Calculated properties

compound; symmetry; functional; total DOS at the Fermi energy calculated with SOC [per eV per atom]
intermetallic Ag₅Sn₂; C2/c, monoclinic; r²SCAN; 0.28